Simulation summary

Sn2PtSe6 (space group P-31m), Br substituting for Se, 1 in 18 | r2SCAN+rVV10 | lattice constant a: 6.556 Å | lattice constant c: 6.100 Å | mean distance from the doped site to its 3 nearest neighbours: 2.873 Å | change in volume per atom: -0.030 %
UPdIn (space group P-62m) | PBEsol | lattice constant a: 7.163 Å | lattice constant c: 4.223 Å | density: 12.19 g/cm³ | mean distance to the nearest neighbour: 2.835 Å | shortest distance between two atoms: 2.747 Å; vs expt.: a = 7.414 Å (Fe2P type)